Computed values

Rb4H2O2BrCl (Pm, no. 6)
functional: DFT (PBEsol)
remark: without LO-TO splitting
highest-frequency Γ mode without LO–TO splitting: 3648 cm^-1